Formula; Symmetry; System; Method; Remark; Result
monoclinic hafnium oxide; -; scandium–silicon defect pair (Sc_Hf–Si_Hf), charge 0, spin 1/2, about C1 symmetry, nucleus: O with 1 Si at 1.73 Å and 1 Hf at 2.21 Å, with the most spin; PBEsol on HSE06 geometries; a lower, rearranged state exists; "isotropic ¹⁷O hyperfine coupling a -45.1 MHz; axial ¹⁷O hyperfine coupling b (A∥ = a + 2b) -73.9 MHz; quadrupole coupling eQVzz/h of ¹⁷O 7.49 MHz; net spin on the atom (in its Voronoi cell) 0.468 electrons"
zincite (zinc oxide); -; copper–sodium defect pair (Cu_Zn–Na_Zn), charge -1, spin 1/2, about Cs symmetry, nucleus: O with 4 Zn at 1.97 to 1.99 Å, 4.92 Å from the atom with the most spin, mean of 2 alike; DD-PBE0 on HSE06 geometries; -; "isotropic ¹⁷O hyperfine coupling a -1.28 MHz; axial ¹⁷O hyperfine coupling b (A∥ = a + 2b) -0.43 MHz; quadrupole coupling eQVzz/h of ¹⁷O 0.17 MHz; net spin on the atom (in its Voronoi cell) 0.002 electrons"
HZO (HfZrO4); Pc, No. 7; carbon–scandium defect pair (C_O–Sc_Hf), polar orthorhombic phase, Hf and Zr in alternate (001) planes, charge 0, spin 1/2, on the O site with 2 Hf and 1 Zr at a mean 2.11 Å, about C1 symmetry, nucleus: O with 1 C at 1.39 Å, 1 Sc at 2.05 Å and 1 Zr at 2.12 Å, 1.39 Å from the atom with the most spin; r²SCAN on HSE06 geometries; "this charge is never the stable one; in a test radical the isotropic part was over 25% off the all-electron value"; "isotropic ¹⁷O hyperfine coupling a -27.8 MHz; axial ¹⁷O hyperfine coupling b (A∥ = a + 2b) -24.0 MHz"
monoclinic gallium oxide; -; calcium–hydrogen defect pair (Ca_Ga–H_i), charge +1, spin 1/2, on the Ga site with 6 O at a mean 2.00 Å, about C1 symmetry, nucleus: O with 3 Ga at 1.84 to 1.98 Å, 2.78 Å from the atom with the most spin; r²SCAN on HSE06 geometries; in a test radical the isotropic part was over 25% off the all-electron value; "isotropic ¹⁷O hyperfine coupling a -20.6 MHz; axial ¹⁷O hyperfine coupling b (A∥ = a + 2b) -18.1 MHz"
α-quartz silica; -; germanium–potassium defect pair (Ge_Si–K_i), charge 0, spin 1/2, about C1 symmetry, nucleus: O with 1 Si at 1.60 Å, 1 Ge at 1.86 Å and 1 K at 2.46 Å, 1.86 Å from the atom with the most spin; PBEsol on HSE06 geometries; this charge is never the stable one; "isotropic ¹⁷O hyperfine coupling a -56.3 MHz; axial ¹⁷O hyperfine coupling b (A∥ = a + 2b) -6.93 MHz; quadrupole coupling eQVzz/h of ¹⁷O -6.00 MHz; net spin on the atom (in its Voronoi cell) 0.049 electrons"
rutile tin dioxide; P42/mnm, No. 136; nitrogen–zinc defect pair (N_O–Zn_Sn), charge -2, spin 1/2, about C2v symmetry, nucleus: O with 3 Sn at 2.02 to 2.10 Å, 2.7 Å from the atom with the most spin; HSE06; -; "isotropic ¹⁷O hyperfine coupling a 8.40 MHz; axial ¹⁷O hyperfine coupling b (A∥ = a + 2b) -1.18 MHz; quadrupole coupling eQVzz/h of ¹⁷O 6.07 MHz; field-gradient asymmetry η 0.12; net spin on the atom (in its Voronoi cell) -0.001 electrons; net s spin on the atom (in its PAW sphere) -0.001 electrons"
hexagonal lanthanum oxide; -; silicon–oxygen defect pair (Si_La–O_i), charge 0, spin 1/2, about C1 symmetry, nucleus: O with 1 Si at 1.66 Å and 3 La at 2.63 to 2.79 Å, 4.63 Å from the atom with the most spin; r²SCAN on HSE06 geometries; "this charge is never the stable one; in a test radical the isotropic part was over 25% off the all-electron value"; "isotropic ¹⁷O hyperfine coupling a -3.89 MHz; axial ¹⁷O hyperfine coupling b (A∥ = a + 2b) -3.93 MHz"
α-alumina; -; calcium–copper defect pair (Ca_Al–Cu_i), charge +2, spin 1, about C1 symmetry, nucleus: O with 1 Cu at 1.92 Å and 4 Al at 1.95 to 2.11 Å, 1.92 Å from the atom with the most spin; HSE06; -; "isotropic ¹⁷O hyperfine coupling a -19.0 MHz; axial ¹⁷O hyperfine coupling b (A∥ = a + 2b) -15.3 MHz; quadrupole coupling eQVzz/h of ¹⁷O -3.65 MHz; field-gradient asymmetry η 0.80; net spin on the atom (in its Voronoi cell) 0.162 electrons; net s spin on the atom (in its PAW sphere) 0.006 electrons"